DFT results

Crystal, Case, Method, Remark, Principal ⁶⁹Ga hyperfine value (smallest in size) [MHz], Principal ⁶⁹Ga hyperfine value (middle in size) [MHz], Principal ⁶⁹Ga hyperfine value (largest in size) [MHz]
hexagonal gallium nitride, "tin–lithium defect pair (SnGa–LiGa), charge 0, spin 1/2, about C1 symmetry, nucleus: Ga with 4 N at 1.93 to 1.95 Å, 1.94 Å from the atom with the most spin", HSE06, the isotropic part lacks core polarization, -101, -102, -104
zinc-blende gallium arsenide, "vacancy–selenium defect pair (VGa–SeAs), charge -1, spin 1/2, about Cs symmetry, nucleus: Ga with 4 As at 2.46 to 2.50 Å, 2.47 Å from the atom with the most spin, mean of 2 alike", HSE06, probably depends on the cell's size; the isotropic part lacks core polarization, 11.6, 14.4, 45.2
beta-gallium(III) oxide, "beryllium–beryllium defect pair (BeGa–BeGa), charge -1, spin 1/2, on the Ga site with 4 O at a mean 1.84 Å and the Ga site with 4 O at a mean 1.84 Å, about Cs symmetry, nucleus: Ga with 4 O at 1.83 to 1.87 Å, 3.45 Å from the atom with the most spin, mean of 2 alike", HSE06, the isotropic part lacks core polarization, -6.46, -7.66, -7.82